Simulation summary

Formula; Symmetry; Theory; Theoretical density [g/cc]; Energy above the convex hull of competing phases [meV per atom]; DOS at E_F [per eV per atom]
Ho2SeI2; R-3m; r²SCAN+D4; 7.10; -52; 0.31